Relaxed structures from a DFT study of an N vacancy near the interface of SiO2 on the polar faces of Al0.25Ga0.75N

They can include metastable forms and reference structures, such as a clean host or a free molecule. Learned potentials proposed many of the starting structures, and made any amorphous part.

A periodic cell (Al20Ga59H6N74O73Si33, charge -3), relaxed in r2SCAN:
265
Lattice="11.4786 0 0 -0.4415 11.4701 0 0.8757 -0.6175 24.9292" pbc="T T T"
N 2.362 8.813 0.431
N 8.332 7.263 0.491
N 9.332 4.194 0.623
N 3.136 5.66 0.645
N 4.579 11.166 0.628
N 6.2 4.834 0.692
N 0.069 6.472 0.651
N 1.828 0.408 0.837
N 7.188 1.922 0.834
N 0.945 3.383 0.811
N 10.739 9.578 0.8
N 7.777 10.395 0.804
N 10.332 1.153 0.895
N 4.061 2.706 0.937
Ga 7.949 5.452 1.211
Al 4.923 6.147 1.164
Ga 1.865 7.046 1.221
Ga 10.182 7.743 1.194
Ga 4.369 9.289 1.182
Al 1.068 10.038 1.242
Ga 3.681 0.863 1.326
Ga 11.085 4.719 1.296
Ga 6.769 0.121 1.353
Al 0.545 1.652 1.435
Ga 8.966 2.423 1.362
Ga 2.693 3.96 1.409
Ga 6.924 8.668 1.373
Al 9.461 10.87 1.408
Ga 5.849 3.153 1.481
N 4.95 6.247 3.149
N 11.111 4.706 3.238
N 7.977 5.472 3.197
N 1.916 7.026 3.204
N 10.224 7.737 3.168
N 4.058 9.249 3.242
N 1.056 9.994 3.161
N 6.733 0.115 3.294
N 3.667 0.876 3.282
N 0.579 1.662 3.292
N 8.919 2.43 3.305
N 2.747 4.012 3.333
N 7.141 8.521 3.327
N 9.404 10.819 3.276
N 5.847 3.222 3.386
Al 3.218 5.774 3.847
Ga 0.114 6.5 3.833
Al 5.377 8.007 3.828
Al 2.34 8.773 3.844
Ga 10.735 9.515 3.826
Ga 1.894 0.334 3.86
Ga 10.269 1.148 3.894
Ga 4.06 2.673 3.936
Ga 0.972 3.458 3.923
Ga 9.33 4.236 3.889
Al 6.25 5.009 3.858
Ga 8.469 7.243 3.868
Ga 7.624 10.303 3.919
Ga 4.521 11.031 3.903
Ga 7.157 1.901 3.95
N 5.352 8.026 5.749
N 1.873 0.354 5.795
N 10.251 1.139 5.818
N 0.936 3.471 5.848
N 9.382 4.235 5.832
N 6.258 4.992 5.764
N 3.18 5.773 5.757
N 0.134 6.465 5.8
N 8.471 7.249 5.818
N 2.341 8.748 5.763
N 10.708 9.526 5.764
N 7.128 1.865 5.88
N 4.05 2.667 5.869
N 7.562 10.339 5.86
N 4.536 11.028 5.864
Ga 0.548 1.643 6.435
Ga 8.92 2.423 6.434
Ga 2.725 3.987 6.443
Al 11.121 4.722 6.43
Al 1.875 7 6.392
Ga 10.248 7.752 6.426
Al 4.075 9.261 6.419
Ga 0.995 10.03 6.426
Ga 9.374 10.803 6.419
Al 6.698 0.11 6.464
Ga 3.633 0.853 6.47
Ga 5.831 3.214 6.474
Ga 8.013 5.476 6.49
Ga 4.947 6.259 6.486
Ga 7.117 8.517 6.454
N 6.682 0.128 8.348
N 8.904 2.415 8.346
N 11.115 4.692 8.309
N 1.875 6.974 8.279
N 4.115 9.234 8.32
N 9.363 10.798 8.335
N 3.594 0.893 8.421
N 0.561 1.607 8.357
N 5.793 3.244 8.429
N 2.758 3.939 8.38
N 7.963 5.447 8.438
N 10.215 7.766 8.352
N 7.078 8.49 8.411
N 0.985 10.091 8.354
N 4.994 6.244 8.474
Ga 10.232 1.125 8.941
Ga 0.078 6.493 8.926
Al 1.835 0.356 9.008
Ga 7.139 1.92 9.006
Al 4.05 2.685 8.951
Ga 0.969 3.412 9.003
Ga 9.353 4.189 9.012
Ga 2.303 8.789 8.965
Ga 10.703 9.543 9.046
Ga 7.584 10.298 8.958
Ga 4.49 11.024 9.002
Al 6.257 4.965 9.139
Ga 3.199 5.719 9.051
Ga 8.458 7.248 9.069
Al 5.365 8.012 9.111
N 10.208 1.153 10.846
N 4.041 2.693 10.807
N 11.59 6.523 10.841
N 2.337 8.7 10.838
N 1.817 0.454 10.866
N 7.192 1.921 10.938
N 0.932 3.368 10.934
N 9.375 4.126 10.93
N 10.621 9.554 10.947
N 7.568 10.325 10.869
N 3.142 5.726 11.05
N 8.461 7.224 11.001
N 4.441 10.996 11.001
N 6.264 4.939 11.106
N 5.345 8.048 11.061
Al 1.829 7.024 11.24
Ga 3.583 0.902 11.262
Ga 9.338 10.835 11.425
Ga 6.677 0.133 11.505
Al 0.481 1.593 11.478
Al 8.941 2.385 11.546
Ga 11.155 4.725 11.484
Ga 5.777 3.09 11.595
Ga 7.172 8.55 11.62
Ga 2.689 3.885 11.657
Ga 8.117 5.429 11.688
Ga 10.252 7.792 11.677
Al 3.914 9.226 11.652
Ga 4.928 6.246 11.805
Ga 0.909 10.065 12.12
O 11.652 1.222 13.143
O 5.315 2.191 13.149
H 2.734 3.737 13.18
O 11.411 5.157 13.233
H 10.382 7.791 13.199
O 6.889 -0.089 13.271
O 9.172 2.179 13.261
O 3.335 8.955 13.286
O 8.719 5.314 13.413
O 7.564 8.933 13.381
O 4.993 6.2 13.66
O 9.075 11.103 13.688
Si 10.243 1.168 13.912
Si 7.519 10.424 13.969
Si 10.13 5.264 14.187
Si 5.392 2.381 14.734
Si 3.279 9.14 14.881
O 6.493 3.566 14.99
Si 4.383 6.311 15.144
O 4.268 10.391 15.11
O 3.885 2.721 15.241
O 10.269 4.02 15.226
O 10.2 6.547 15.226
O 3.137 5.247 15.282
O 10.644 1.48 15.462
O 3.793 7.762 15.515
O 6.989 10.452 15.512
O 5.891 1.154 15.669
O 1.284 3.228 15.66
Si 2.81 3.759 15.836
O 1.908 9.397 15.774
Si 5.508 11.03 15.898
Si 11.189 2.942 15.965
O 7.986 5.475 16.121
Si 7.332 3.979 16.293
O 5.426 6.16 16.412
Si 9.122 6.627 16.404
O 8.708 8.204 16.615
O 10.967 9.636 16.726
O 8.38 2.864 16.815
Si 1.044 9.33 17.141
O 3.071 3.814 17.42
Si 9.524 9.356 17.427
O 5.226 10.609 17.43
O 6.276 4.045 17.541
O 10.856 3.019 17.571
O 8.624 10.685 17.731
Si 5.84 5.569 17.865
O 9.701 6.207 17.866
O 1.105 7.906 17.98
Si 9.331 2.89 18.136
O 1.566 10.488 18.191
O 7.131 6.193 18.678
Si 3.249 4.606 18.79
O 4.554 5.575 18.835
O 9.924 8.859 18.923
Si 5.545 -0.408 18.958
O 9.168 1.53 18.98
O 1.966 5.555 19.026
Si 8.673 5.727 19.028
Si 8.598 0.029 19.08
O 4.578 0.897 19.055
O 8.874 4.115 19.113
Si 1.494 7.069 19.336
O 7.026 0.072 19.37
Si 1.792 -0.396 19.697
O 3.471 3.411 19.842
O 4.591 9.762 19.808
O 2.176 1.164 19.873
Si 3.661 1.824 20.036
O 2.739 7.848 20.008
O 11.295 10.85 20.116
Si 10.078 9.805 20.235
O 9.106 6.434 20.406
O 11.745 6.844 20.402
O 8.772 10.73 20.373
Si 3.396 9.142 20.726
O 2.258 10.293 20.784
Si 10.352 7.111 21.185
O 10.262 8.713 21.384
O 4.413 1.785 21.453
O 5.718 -0.42 22.161
O 3.759 8.69 22.244
Si 5.253 1.053 22.598
O 10.148 6.536 22.718
O 11.399 4.285 23.194
O 1.652 7.267 23.179
O 6.465 1.845 23.316
O 10.181 1.911 23.342
O 8.7 4.033 23.271
O 5.258 4.053 23.269
O 2.614 4.541 23.283
O 7.358 6.28 23.283
O 4.499 6.466 23.266
O 1.523 0.802 23.421
O 8.608 8.405 23.439
Si 2.801 8.323 23.545
O 10.265 10.384 23.548
O 7.646 10.865 23.503
Ga 1.128 5.56 23.64
Ga 5.935 10.263 23.642
O 4.085 0.668 23.718
Si 10.14 3.465 23.735
Ga 6.97 3.63 23.704
Si 8.857 6.844 23.688
O 2.064 9.809 23.651
Si 4.061 4.962 23.771
Ga 11.261 0.598 23.86
O 5.903 8.459 23.936
Si 2.698 -0.095 24.008
Si 5.953 6.852 23.991
Si 8.803 9.893 23.975
H 7.998 1.257 24.74
H 1.876 2.775 24.716
H 11.562 9.051 24.709
H 4.997 2.122 24.852

A periodic cell (Al20Ga59H6N74O73Si33, net moment 1 μB), relaxed in r2SCAN:
265
Lattice="11.4786 0 0 -0.4415 11.4701 0 0.8757 -0.6175 24.9292" pbc="T T T"
N 8.429 7.225 0.488
N 2.343 8.823 0.451
N 9.378 4.178 0.666
N 6.233 4.853 0.729
N 3.211 5.677 0.698
N 0.127 6.458 0.69
N 4.607 11.173 0.674
N 0.995 3.385 0.848
N 10.761 9.573 0.836
N 7.79 10.358 0.843
N 1.867 0.416 0.864
N 10.361 1.139 0.926
N 7.225 1.912 0.869
N 4.105 2.711 0.962
Ga 4.181 9.341 1.146
Ga 8.002 5.428 1.239
Ga 10.257 7.729 1.225
Ga 11.129 4.709 1.332
Al 4.976 6.132 1.286
Ga 1.899 7.033 1.262
Al 1.069 10.059 1.274
Ga 6.804 0.11 1.393
Ga 3.706 0.884 1.365
Ga 9.008 2.411 1.4
Ga 2.74 3.961 1.443
Ga 7.121 8.576 1.367
Al 9.487 10.863 1.44
Al 0.576 1.652 1.46
Ga 5.893 3.154 1.508
N 8.028 5.465 3.232
N 4.998 6.234 3.219
N 1.964 7.021 3.247
N 10.273 7.733 3.206
N 4.115 9.232 3.202
N 1.104 9.992 3.195
N 6.783 0.104 3.331
N 3.713 0.87 3.32
N 0.621 1.652 3.323
N 8.971 2.419 3.347
N 11.161 4.701 3.279
N 7.181 8.507 3.321
N 9.449 10.808 3.314
N 5.899 3.214 3.417
N 2.796 4.005 3.37
Al 5.427 7.998 3.846
Ga 1.937 0.334 3.891
Ga 10.32 1.137 3.934
Ga 9.383 4.225 3.922
Al 6.31 4.994 3.9
Al 3.259 5.762 3.891
Ga 0.16 6.492 3.869
Ga 8.522 7.23 3.901
Al 2.388 8.768 3.865
Ga 10.785 9.51 3.862
Ga 7.673 10.294 3.946
Ga 4.574 11.027 3.917
Ga 7.209 1.893 3.981
Ga 4.113 2.669 3.964
Ga 1.018 3.445 3.952
N 1.934 0.35 5.834
N 6.321 4.99 5.803
N 3.235 5.769 5.799
N 0.187 6.462 5.846
N 5.412 8.033 5.771
N 2.407 8.75 5.8
N 10.777 9.523 5.813
N 10.318 1.125 5.869
N 7.191 1.855 5.914
N 4.112 2.663 5.899
N 0.991 3.456 5.882
N 9.44 4.227 5.871
N 8.529 7.253 5.856
N 7.628 10.326 5.897
N 4.6 11.018 5.887
Al 1.929 6.995 6.414
Al 4.143 9.263 6.447
Al 6.764 0.102 6.492
Ga 3.699 0.85 6.482
Ga 0.615 1.634 6.479
Ga 8.982 2.411 6.463
Ga 5.897 3.206 6.491
Ga 2.778 3.976 6.457
Al 11.18 4.711 6.455
Ga 8.077 5.474 6.516
Ga 5.01 6.26 6.5
Ga 10.307 7.754 6.463
Ga 7.175 8.514 6.492
Ga 1.059 10.038 6.457
Ga 9.438 10.792 6.458
N 11.185 4.68 8.341
N 1.933 6.972 8.319
N 6.761 0.119 8.388
N 3.675 0.896 8.438
N 0.653 1.588 8.423
N 8.981 2.396 8.382
N 5.868 3.24 8.447
N 2.812 3.932 8.394
N 10.283 7.782 8.411
N 4.182 9.241 8.366
N 1.072 10.103 8.425
N 9.447 10.778 8.394
N 8.036 5.453 8.471
N 5.063 6.256 8.499
N 7.136 8.49 8.463
Al 4.119 2.687 8.943
Ga 0.124 6.475 8.945
Ga 2.385 8.768 8.921
Ga 10.313 1.114 8.981
Ga 7.21 1.921 9.029
Ga 1.034 3.404 9.04
Ga 9.419 4.177 9.024
Ga 3.276 5.697 9.035
Ga 7.662 10.291 9.001
Ga 4.562 11.052 9.031
Al 1.961 0.378 9.052
Al 6.322 4.962 9.138
Ga 8.519 7.25 9.103
Ga 10.785 9.546 9.081
Al 5.426 8.018 9.151
N 4.09 2.736 10.782
N 10.306 1.129 10.886
N 9.438 4.112 10.935
N 0.16 6.498 10.871
N 2.366 8.695 10.86
N 7.699 10.299 10.92
N 1.995 0.398 11.004
N 7.258 1.925 10.981
N 0.998 3.319 10.986
N 3.208 5.731 11.024
N 8.542 7.25 11.046
N 4.535 11.03 11.024
N 6.321 4.94 11.1
N 5.348 8.086 11.149
N 10.834 9.586 11.082
Al 1.88 6.962 11.198
Ga 6.798 0.12 11.523
Ga 3.807 1.01 11.512
Ga 11.204 4.682 11.524
Ga 9.439 10.839 11.537
Al 0.557 1.551 11.566
Al 9.024 2.378 11.564
Ga 5.823 3.09 11.585
Ga 1.183 10.06 11.583
Ga 2.753 3.9 11.66
Ga 8.166 5.416 11.666
Ga 10.335 7.748 11.746
Ga 7.225 8.546 11.684
Al 3.948 9.343 11.664
Ga 4.981 6.221 11.804
O 5.069 1.978 13.039
O 2.667 9.756 13.118
O 11.725 0.974 13.188
H 2.804 3.788 13.179
O 6.958 -0.061 13.294
O 9.311 2.139 13.257
O 11.397 5.141 13.265
H 10.541 7.859 13.261
O 8.7 5.263 13.383
O 7.545 8.916 13.452
O 4.997 6.023 13.631
O 9.105 11.041 13.735
Si 10.305 1.091 13.962
Si 7.522 10.411 14.034
Si 10.091 5.239 14.192
Si 5.209 2.267 14.65
O 3.277 7.688 14.596
Si 3.013 9.272 14.682
O 6.389 3.407 14.771
O 4.413 10.029 14.892
Si 4.145 6.354 14.96
O 3.74 2.714 15.166
O 10.159 4.002 15.226
O 10.108 6.551 15.181
O 3.004 5.228 15.255
O 10.627 1.458 15.502
O 5.615 1.004 15.564
O 6.946 10.474 15.557
O 1.158 3.235 15.687
Si 2.692 3.746 15.834
O 1.918 9.523 15.848
Si 5.395 10.902 15.838
O 7.759 5.591 15.895
Si 11.07 2.954 16.016
Si 7.124 4.077 16.064
O 5.045 6.597 16.33
Si 8.957 6.668 16.292
O 8.651 8.267 16.527
O 8.135 3.011 16.743
O 10.947 9.641 16.663
O 5.92 4.278 17.137
Si 0.991 9.367 17.189
O 4.921 10.521 17.328
O 2.958 3.785 17.407
Si 9.491 9.389 17.359
O 10.624 3.065 17.583
O 8.632 10.744 17.632
Si 5.587 5.775 17.658
O 9.471 6.178 17.751
O 1.085 7.907 17.941
Si 9.067 2.971 18.08
O 1.465 10.504 18.266
O 6.917 6.287 18.488
O 4.384 5.646 18.722
Si 3.141 4.602 18.767
O 8.876 1.591 18.877
Si 8.427 5.784 18.927
O 9.89 8.911 18.86
Si 4.943 10.992 18.871
Si 8.482 0.037 18.96
O 4.488 0.871 19.029
O 1.835 5.521 19.034
O 8.574 4.17 19.07
O 6.906 -0.083 19.171
Si 1.384 7.05 19.317
Si 1.712 -0.385 19.783
O 3.448 3.415 19.814
O 4.458 9.72 19.774
O 2.132 1.167 19.961
Si 3.626 1.826 20.037
O 2.603 7.811 20.056
Si 9.97 9.846 20.195
O 11.214 10.868 20.197
O 8.894 6.506 20.292
O 11.57 6.874 20.305
O 8.674 10.791 20.271
Si 3.296 9.106 20.733
O 2.176 10.269 20.846
Si 10.172 7.129 21.076
O 10.055 8.725 21.334
O 4.438 1.798 21.428
O 5.737 -0.413 22.167
O 3.729 8.659 22.246
Si 5.264 1.069 22.584
O 10.048 6.493 22.595
O 11.417 4.31 23.242
O 1.623 7.281 23.221
O 6.48 1.843 23.328
O 5.299 4.069 23.295
O 8.73 4.061 23.343
O 2.667 4.57 23.333
O 10.196 1.913 23.379
O 7.344 6.275 23.384
O 4.565 6.493 23.389
O 1.538 0.831 23.47
Si 2.766 8.347 23.548
O 8.611 8.374 23.506
O 7.692 10.865 23.542
O 10.3 10.355 23.598
O 4.108 0.684 23.723
Ga 7 3.618 23.722
Ga 1.164 5.559 23.667
Si 8.886 6.807 23.686
O 2.063 9.833 23.679
Ga 5.965 10.334 23.666
Si 10.173 3.465 23.774
Si 4.115 4.968 23.823
Ga 11.275 0.588 23.878
Si 2.72 -0.071 24.029
Si 8.833 9.87 24.003
Si 5.998 6.933 24.057
O 5.91 8.529 24.055
H 11.581 9.05 24.744
H 8.05 1.248 24.774
H 1.919 2.77 24.752
H 5.038 2.114 24.875

A periodic cell (Al20Ga59H6N74O73Si33, charge +1), relaxed in r2SCAN:
265
Lattice="11.4786 0 0 -0.4415 11.4701 0 0.8757 -0.6175 24.9292" pbc="T T T"
N 2.239 8.835 0.421
N 8.606 7.206 0.487
N 4.625 11.1 0.569
N 9.416 4.18 0.676
N 6.263 4.91 0.719
N 0.159 6.467 0.73
N 7.238 1.917 0.827
N 3.157 5.556 0.825
N 10.756 9.607 0.849
N 7.835 10.393 0.803
N 1.889 0.439 0.864
N 10.371 1.144 0.903
N 0.983 3.366 0.857
N 4.155 2.708 0.971
Ga 8.058 5.448 1.245
Ga 7.21 8.581 1.245
Ga 3.927 9.445 1.196
Ga 6.82 0.102 1.333
Ga 3.746 0.882 1.335
Ga 11.153 4.717 1.348
Ga 1.883 7.013 1.322
Ga 10.322 7.754 1.276
Al 1.027 10.098 1.301
Ga 9.025 2.413 1.39
Al 4.912 5.997 1.364
Al 0.569 1.645 1.477
Ga 5.942 3.176 1.479
Ga 2.716 3.857 1.488
Al 9.497 10.888 1.45
N 4.105 9.223 3.144
N 8.043 5.471 3.226
N 5 6.234 3.221
N 10.288 7.745 3.235
N 7.164 8.507 3.209
N 1.111 9.999 3.201
N 6.784 0.104 3.276
N 3.732 0.861 3.29
N 0.624 1.647 3.331
N 8.98 2.421 3.333
N 11.176 4.703 3.291
N 1.968 7.021 3.279
N 9.452 10.812 3.314
N 5.919 3.223 3.392
N 2.8 3.978 3.397
Al 5.438 7.999 3.826
Ga 1.953 0.343 3.899
Ga 10.32 1.139 3.949
Ga 9.395 4.225 3.927
Al 6.335 4.99 3.909
Al 3.251 5.745 3.913
Ga 0.155 6.489 3.906
Ga 8.517 7.246 3.884
Al 2.377 8.766 3.888
Ga 10.786 9.522 3.887
Ga 7.668 10.288 3.911
Ga 4.592 11.038 3.91
Ga 7.22 1.891 3.965
Ga 4.14 2.66 3.966
Ga 1.016 3.436 3.98
N 5.417 8.038 5.739
N 1.945 0.352 5.832
N 6.328 4.989 5.799
N 3.24 5.764 5.806
N 8.526 7.263 5.835
N 2.415 8.752 5.801
N 10.785 9.528 5.822
N 10.322 1.125 5.873
N 7.197 1.85 5.894
N 4.127 2.656 5.893
N 0.994 3.452 5.898
N 9.444 4.228 5.87
N 0.189 6.462 5.863
N 7.628 10.32 5.862
N 4.608 11.011 5.865
Al 1.935 6.992 6.428
Al 6.774 0.098 6.484
Ga 3.709 0.847 6.489
Ga 0.62 1.629 6.495
Ga 8.985 2.412 6.468
Ga 5.908 3.201 6.496
Ga 2.787 3.966 6.467
Al 11.184 4.707 6.472
Ga 8.083 5.479 6.518
Ga 5.017 6.261 6.502
Ga 10.306 7.757 6.471
Ga 7.177 8.518 6.493
Al 4.151 9.261 6.45
Ga 1.066 10.043 6.472
Ga 9.435 10.792 6.461
N 11.189 4.678 8.35
N 1.937 6.97 8.321
N 6.768 0.115 8.375
N 3.683 0.892 8.435
N 0.658 1.583 8.429
N 8.984 2.394 8.381
N 5.875 3.237 8.443
N 2.818 3.927 8.396
N 10.284 7.781 8.412
N 4.188 9.238 8.359
N 1.078 10.102 8.429
N 9.445 10.776 8.39
N 8.041 5.454 8.466
N 5.068 6.256 8.491
N 7.139 8.49 8.454
Al 4.126 2.683 8.949
Ga 2.391 8.765 8.928
Ga 10.315 1.11 8.989
Ga 7.215 1.915 9.033
Ga 9.422 4.175 9.031
Ga 3.281 5.695 9.04
Ga 0.127 6.474 8.955
Ga 7.665 10.29 9.01
Ga 4.57 11.049 9.037
Al 1.969 0.377 9.065
Ga 1.038 3.399 9.051
Al 6.328 4.961 9.14
Ga 8.521 7.25 9.111
Ga 10.786 9.547 9.089
Al 5.43 8.016 9.156
N 4.096 2.733 10.783
N 10.308 1.124 10.888
N 9.44 4.109 10.938
N 0.163 6.496 10.877
N 2.37 8.692 10.859
N 7.702 10.294 10.925
N 2.006 0.397 11.012
N 7.263 1.918 10.98
N 1.001 3.314 10.992
N 3.211 5.729 11.021
N 8.544 7.248 11.049
N 4.542 11.027 11.018
N 6.323 4.937 11.099
N 5.351 8.082 11.144
N 10.837 9.585 11.085
Al 1.884 6.96 11.207
Ga 6.801 0.116 11.532
Ga 3.822 1.009 11.532
Ga 11.205 4.677 11.532
Al 0.559 1.543 11.575
Al 9.028 2.373 11.568
Ga 5.828 3.085 11.582
Ga 1.19 10.058 11.585
Ga 9.44 10.836 11.556
Ga 2.758 3.897 11.659
Ga 8.168 5.413 11.672
Ga 7.225 8.543 11.692
Al 3.955 9.34 11.665
Ga 4.982 6.219 11.81
Ga 10.337 7.746 11.754
O 5.077 1.943 13.023
O 2.698 9.743 13.111
O 11.716 0.948 13.188
H 2.814 3.796 13.177
O 6.942 -0.074 13.302
O 9.311 2.127 13.259
O 11.394 5.137 13.271
H 10.536 7.857 13.268
O 8.697 5.25 13.386
O 7.529 8.905 13.461
O 4.987 6.038 13.636
O 9.089 11.029 13.737
Si 10.298 1.074 13.968
Si 7.503 10.399 14.049
Si 10.087 5.227 14.198
Si 5.203 2.237 14.639
O 3.253 7.677 14.636
Si 3.006 9.264 14.685
O 6.378 3.382 14.765
O 4.403 10.008 14.938
Si 4.134 6.343 14.972
O 3.718 2.679 15.104
O 10.155 3.988 15.229
O 3.001 5.203 15.246
O 10.096 6.539 15.186
O 10.622 1.442 15.505
O 5.598 0.989 15.577
O 6.927 10.464 15.573
O 1.151 3.22 15.685
Si 2.692 3.712 15.802
O 1.865 9.559 15.793
O 7.749 5.562 15.895
Si 5.379 10.891 15.877
Si 11.065 2.938 16.018
Si 7.12 4.045 16.061
O 5.034 6.565 16.346
Si 8.938 6.647 16.291
O 8.616 8.244 16.521
O 10.891 9.661 16.638
O 8.132 2.979 16.738
O 5.923 4.244 17.141
Si 0.944 9.387 17.131
Si 9.448 9.376 17.346
O 3.019 3.708 17.365
O 4.9 10.534 17.375
O 10.62 3.042 17.586
O 8.581 10.719 17.645
Si 5.579 5.736 17.669
O 9.455 6.164 17.753
O 1.048 7.911 17.843
Si 9.062 2.94 18.078
O 1.428 10.503 18.229
O 6.905 6.252 18.509
Si 3.111 4.563 18.708
O 4.373 5.584 18.729
O 9.863 8.884 18.843
O 8.871 1.566 18.887
O 1.793 5.494 18.86
Si 8.42 5.752 18.93
Si 4.923 10.983 18.927
Si 8.454 0.019 18.976
O 4.467 0.858 19.121
O 8.568 4.14 19.07
O 6.882 -0.081 19.215
Si 1.38 7.022 19.178
Si 1.674 -0.435 19.761
O 3.306 3.399 19.801
O 4.45 9.704 19.841
O 2.64 7.734 19.899
O 2.1 1.103 20.017
Si 3.558 1.829 20.067
O 11.603 6.875 20.217
Si 9.941 9.821 20.174
O 11.17 10.855 20.168
O 8.923 6.453 20.302
O 8.64 10.752 20.283
Si 3.244 9.005 20.681
O 2.096 10.137 20.795
Si 10.224 7.113 21.008
O 10.053 8.694 21.31
O 4.335 1.931 21.482
O 5.779 -0.196 22.126
O 3.553 8.458 22.212
O 10.223 6.471 22.543
Si 5.255 1.247 22.59
O 5.411 4.556 23.196
O 10.274 1.976 23.346
O 6.404 2.137 23.316
O 11.644 4.303 23.348
O 1.214 7.581 23.342
O 8.875 4.171 23.362
O 3.006 5.686 23.356
O 5.945 8.558 23.353
O 1.578 0.954 23.501
O 7.554 6.281 23.477
O 8.723 8.342 23.542
Si 2.566 8.428 23.513
Ga 6 10.36 23.505
O 10.357 10.388 23.529
O 7.743 10.868 23.504
O 2.118 9.981 23.597
Ga 7.062 3.882 23.669
Ga 1.166 5.779 23.701
Si 9.127 6.751 23.685
O 4.154 0.786 23.764
Si 10.297 3.513 23.788
Ga 11.313 0.62 23.852
Si 2.758 0.037 24.037
Si 8.906 9.896 23.965
Si 4.36 5.328 24.073
Si 6.672 7.46 24.212
H 8.08 1.296 24.731
H 1.882 2.705 24.763
O 5.404 6.571 24.847
H 11.584 9.032 24.753
H 5.089 2.148 24.886
